First-principles data

orthorhombic Ag4SeO4I2 [Pna2_1, #33] by r²SCAN → field gradient Vzz (Se) 3.19 ×10²¹ V/m², field gradient's asymmetry (Se) 0.34
Ca2MgIn8 [P4/mmm] by r²SCAN → resistivity times mean free path along worst axis 14.6 ×10⁻¹⁶ Ω m²
tetragonal RuFe2Sr3O9 [P4/mmm, #123] by r²SCAN+U → log moment slope with log volume 0.20, hydrostatic bulk modulus 160 GPa
tetragonal CsYB4H16 [I4_1/a, #88] by r²SCAN → energy of formation -0.37 eV/atom
tetragonal Pt3NiMg4 [I4/mmm, #139] by r²SCAN → interband ε2 (3 eV) 7.7, interband ε2 (5 eV) 4.9
orthorhombic MnMo5Nb6 [Immm, #71] by r²SCAN → net moment 0.00 μB/atom
monoclinic CmZr2F12 [C2/m, #12] by r²SCAN → resistivity times mean free path along worst axis 544 ×10⁻¹⁶ Ω m², spin polarisation of current 100 %
hexagonal ordered Rb2.5Li0.5Sb [P6_3/mmc, #194], 121Sb Mössbauer spectrum by r²SCAN+rVV10 → isomer shift against InSb (Sb) 0.86 mm/s, quadrupole coupling (Sb) 0.62 mm/s, field gradient Vzz (Sb) -1.40 ×10²¹ V/m², field gradient's asymmetry (Sb) 0.00